Simulation summary

HfZrO4 (space group Pc), La on Zr's site next to La on Zr's site, polar orthorhombic phase, Hf and Zr in alternate (001) planes, charge -1, spin 1/2, about C1 symmetry by PBEsol on HSE06 geometries (remark: this charge is never the stable one) → total spin population on the Hf atoms 0.00 electrons, total spin population on the La atoms 0.04 electrons, total spin population on the O atoms 0.97 electrons, total spin population on the Zr atoms -0.01 electrons
m-hafnium dioxide, La–Ta defect pair ($\mathrm{La_{Hf}}$–$\mathrm{Ta_{Hf}}$), q = -1, S = 1/2, approximately C1 symmetry by r2SCAN on HSE06 geometries → total spin population on the Hf atoms 0.10 electrons, total spin population on the La atoms 0.00 electrons, total spin population on the O atoms 0.26 electrons, total spin population on the Ta atoms 0.63 electrons
zircon-type hafnium orthosilicate, La–vacancy defect pair ($\mathrm{La_{Hf}}$–$\mathrm{v_{O}}$), charge state 0, total spin 1/2, point group approx. Cs by r2SCAN on HSE06 geometries (remark: this charge is never the stable one) → total spin population on the Hf atoms 0.06 electrons, total spin population on the La atoms 0.08 electrons, total spin population on the O atoms 0.32 electrons, total spin population on the Si atoms 0.55 electrons